DFT results

- reaction Hf(CH3)(NH3)Cp2* → Hf(NH3)Cp2* + CH3* on Hf/N-terminated HfN(100): rev-vdW-DF2 (remark: this method missed its lab check; only an estimate, as no saddle converged) reaction barrier measured from the adsorbed reactant 0.57 eV
- HfO2 (space group Pca21), N on O's site next to Y on Hf's site, in its lowest form at each charge: r²SCAN (remark: not checked against measurements) relaxation volume in charge state 0 10.7 Å3, strain derivative of the formation energy in charge state 0 under tensile biaxial strain in the (001) plane -157 meV/%, dE_f/dε (uniaxial stress ∥ [100], tensile ε > 0, q = 0) 32 meV/%